{"compound": "formation of cyclo[C(CCH)CHCH(O)CHCHCH]* and H* from cyclo[C(CCH₂)CHCH(O)CHCHCH]* on the Mo(111) facet", "method": "optB88-vdW//rev-vdW-DF2", "remark": "the same calculation in rev-vdW-DF2 missed its lab check", "intrinsic activation energy of the surface step, from the adsorbed reactant [eV]": 0.56}
{"compound": "elementary step Mo(NH₂)Cl₃* → Mo(NH₂)Cl₂* + Cl* on β-Mo₂N(001) (Mo/N termination)", "method": "optB88-vdW//rev-vdW-DF2", "remark": "the same calculation in rev-vdW-DF2 missed its lab check", "intrinsic activation energy of the surface step, from the adsorbed reactant [eV]": 0.44}
{"compound": "the reaction Al(CH3)Br2* → AlBr2* + CH3* on Al-terminated γ-TiAl(110)", "method": "optB88-vdW//rev-vdW-DF2", "remark": "the same calculation in rev-vdW-DF2 missed its lab check", "intrinsic activation energy of the surface step, from the adsorbed reactant [eV]": 0.34, "Ea,app (from the gas-phase reactant) [eV]": -1.46}
{"compound": "decomposition of surface-bound CH₃C(CH₂)NCCH₂ to surface-bound CH₃C(CH₂)N and CH₂C on silicon-terminated NiSi₂(111)", "method": "optB88-vdW//rev-vdW-DF2", "remark": "the same calculation in rev-vdW-DF2 missed its lab check", "intrinsic activation energy of the surface step, from the adsorbed reactant [eV]": 1.08, "Ea,app (from the gas-phase reactant) [eV]": -1.33}
{"compound": "the reaction CCC* → C2* + C* on Al/Rh-terminated RhAl(110)", "method": "optB88-vdW//rev-vdW-DF2", "remark": "the same calculation in rev-vdW-DF2 missed its lab check", "intrinsic activation energy of the surface step, from the adsorbed reactant [eV]": 1.53}
{"compound": "the reaction Ru(cymene)(chd)* → Ru(cyclo[C(C(CH3)2)CHCHC(CH3)CHCH])(chd)* + H* on Ru(0001) precovered with 5.7 NH per nm²", "system": "1.59 nm² cell, chd: 1,3-cyclohexadiene, cymene: p-cymene", "method": "optB88-vdW//rev-vdW-DF2", "remark": "the same calculation in rev-vdW-DF2 missed its lab check on clean surfaces' barriers; the barrier may be too high, as the path starts above the reactants' lowest state", "intrinsic activation energy of the surface step, from the adsorbed reactant [eV]": 1.15}
{"compound": "Cl loss from SiCl₂N(C(CH₃)(NCH(CH₃)₂))(CH(CH₃)₂)* to give SiClN(C(CH₃)(NCH(CH₃)₂))(CH(CH₃)₂)* + Cl* on CoSi(100) (Co/Si-terminated)", "method": "rev-vdW-DF2", "remark": "this method missed its lab check", "intrinsic activation energy of the surface step, from the adsorbed reactant [eV]": 0.47}
{"compound": "surface reaction BCl₂_ads → BCl_ads + Cl_ads on single-crystal Rh(211)", "method": "rev-vdW-DF2", "remark": "this method missed its lab check", "intrinsic activation energy of the surface step, from the adsorbed reactant [eV]": 0.00}
{"compound": "reaction Al(EtCp)I2* → Al(EtCp)I* + I* on Al/Ir-terminated IrAl(110)", "method": "r²SCAN+rVV10//rev-vdW-DF2", "remark": "the same calculation in rev-vdW-DF2 missed its lab check; the barrier may be too low, as DFT didn't follow the whole path; the barrier may be far too high, as the path may not begin at the reactant's lowest pose", "intrinsic activation energy of the surface step, from the adsorbed reactant [eV]": 0.64, "Ea,app (from the gas-phase reactant) [eV]": -3.49}
{"compound": "on Ir(111), the step Ir(cyclo-C(CHCH₃)CHCHCHCH)(a) → Ir(a) + cyclo-C(CHCH₃)CHCHCHCH(a)", "method": "optB88-vdW//rev-vdW-DF2", "remark": "the same calculation in rev-vdW-DF2 missed its lab check", "intrinsic activation energy of the surface step, from the adsorbed reactant [eV]": 1.17}
{"compound": "dissociation of adsorbed SiH₂F₂ into adsorbed SiHF₂ and H on Ni/Si-terminated NiSi(010) (b < a < c setting)", "method": "RPBE//rev-vdW-DF2", "intrinsic activation energy of the surface step, from the adsorbed reactant [eV]": 0.18, "Ea,app (from the gas-phase reactant) [eV]": -0.03}
{"compound": "RuO₄* → RuO₃* + O* on the Al-terminated RuAl(100) surface", "method": "rev-vdW-DF2", "remark": "this method missed its lab check; the surface itself rearranges; the barrier may be too low, as DFT didn't follow the whole path", "intrinsic activation energy of the surface step, from the adsorbed reactant [eV]": 0.74}
{"compound": "CH₃CH₂CH₂CH₃(a) → CH₃CH₂CH₂CH₂(a) + H(a) on NiAl(110)-Al/Ni", "method": "rev-vdW-DF2", "remark": "this method missed its lab check", "intrinsic activation energy of the surface step, from the adsorbed reactant [eV]": 1.34, "Ea,app (from the gas-phase reactant) [eV]": 0.99}
{"compound": "CH₂NH₂* → CHNH₂* + H* on the Al-terminated Al₃Ti(110) surface", "method": "rev-vdW-DF2", "remark": "this method missed its lab check", "intrinsic activation energy of the surface step, from the adsorbed reactant [eV]": 1.00}
{"compound": "Si₂* → 2 Si* on the Al-terminated (110) surface of Al₃Ta", "method": "r²SCAN+rVV10//rev-vdW-DF2", "remark": "the same calculation in rev-vdW-DF2 missed its lab check", "intrinsic activation energy of the surface step, from the adsorbed reactant [eV]": 0.75}
{"compound": "CH₃C(CH₂)CH₃(a) → CH₃C(CH)CH₃(a) + H(a) on CoAl(110)-Al/Co", "method": "RPBE//rev-vdW-DF2", "intrinsic activation energy of the surface step, from the adsorbed reactant [eV]": 0.38, "Ea,app (from the gas-phase reactant) [eV]": 0.30}
{"compound": "oxygen transfer from adsorbed MoOCl₂ to the Si-terminated (101̄1) surface of hexagonal MoSi₂ to form adsorbed MoCl₂", "method": "optB88-vdW//rev-vdW-DF2", "remark": "the same calculation in rev-vdW-DF2 missed its lab check", "intrinsic activation energy of the surface step, from the adsorbed reactant [eV]": 1.24}
{"compound": "reaction Pt(MeCp)(CH3)3* → Pt(CH3)3* + (MeCp)* on Pt(111)", "method": "rev-vdW-DF2", "remark": "this method missed its lab check", "intrinsic activation energy of the surface step, from the adsorbed reactant [eV]": 0.48, "Ea,app (from the gas-phase reactant) [eV]": -0.98}
{"compound": "CHOH* → HCO* + H* step on the Ni-terminated δ-Ni₂Si(100) slab (axes b < a < c)", "method": "optB88-vdW//rev-vdW-DF2", "remark": "the same calculation in rev-vdW-DF2 missed its lab check", "intrinsic activation energy of the surface step, from the adsorbed reactant [eV]": 0.53}
{"compound": "the reaction Al(N(CH3)2)I* → Al(N(CH3)2)* + I* on Al-terminated θ-CuAl2(001)", "method": "optB88-vdW//rev-vdW-DF2", "remark": "the same calculation in rev-vdW-DF2 missed its lab check; the surface itself rearranges", "intrinsic activation energy of the surface step, from the adsorbed reactant [eV]": 0.60}
{"compound": "surface reaction Ti(CH₃CH(CH₃)O)(NH₂)(ads) → Ti(NH₂)(ads) + CH₃CH(CH₃)O(ads) on TiN(100) with mixed N/Ti termination", "method": "rev-vdW-DF2", "remark": "this method missed its lab check; the saddle has no imaginary mode on a rigid slab", "intrinsic activation energy of the surface step, from the adsorbed reactant [eV]": 2.21}
{"compound": "the reaction AlHCl2* → AlCl2* + H* on Al/Sc-terminated Al3Sc(111)", "method": "r²SCAN+rVV10//rev-vdW-DF2", "remark": "the same calculation in rev-vdW-DF2 missed its lab check; the top lies below the separated reactants or products", "intrinsic activation energy of the surface step, from the adsorbed reactant [eV]": -0.03, "Ea,app (from the gas-phase reactant) [eV]": -1.82}
{"compound": "the reaction Si2H6* → 2 SiH3* on Cu(111)", "method": "optB88-vdW//rev-vdW-DF2", "remark": "the same calculation in rev-vdW-DF2 missed its lab check; an adsorbate has partly split; it probably has a faster way to split", "intrinsic activation energy of the surface step, from the adsorbed reactant [eV]": 0.05}
{"compound": "reaction TiCpCl* → Ti(Cp)* + Cl* on Si-terminated C54-TiSi2(111)", "method": "r²SCAN+rVV10//rev-vdW-DF2", "remark": "the same calculation in rev-vdW-DF2 missed its lab check", "intrinsic activation energy of the surface step, from the adsorbed reactant [eV]": 0.30}
{"compound": "surface reaction CF₂O_ads → CFO_ads + F_ads on single-crystal W(110)", "method": "RPBE//rev-vdW-DF2", "remark": "the saddle is mainly another motion than the bond's breaking", "intrinsic activation energy of the surface step, from the adsorbed reactant [eV]": 0.10, "Ea,app (from the gas-phase reactant) [eV]": -0.30}
{"compound": "reaction Al(iPr-amd)* → Al* + iPr-amd* on Co(0001)", "system": "iPr-amd: N,N'-diisopropylacetamidinate", "method": "RPBE//rev-vdW-DF2", "remark": "DFT didn't follow the whole path", "intrinsic activation energy of the surface step, from the adsorbed reactant [eV]": 2.67}
{"compound": "the reaction CH3C(CH)NH2* → CH3C(CH)NH* + H* on Si-terminated CoSi2(111)", "method": "RPBE//rev-vdW-DF2", "intrinsic activation energy of the surface step, from the adsorbed reactant [eV]": 0.85}
{"compound": "reaction chain-C6* → 2 CCC* on Si-terminated MnP-type RhSi(011) (axes b < a < c)", "system": "chain-C6: a chain of bare carbon atoms", "method": "r²SCAN+rVV10//rev-vdW-DF2", "remark": "the same calculation in rev-vdW-DF2 missed its lab check", "intrinsic activation energy of the surface step, from the adsorbed reactant [eV]": 1.50}